DFT results

Crystal & System & Functional & Separation between the germanium atom and each of its 4 nearest phosphorus atoms [Å] & Harmonic germanium–phosphorus stretch constant for the 4 closest phosphorus atoms [eV/Å²] \\
\hline
3C-GaP & Ge incorporated on the Ga sublattice (GeGa), charge state +1 & HSE & 2.35 & 7.4 \\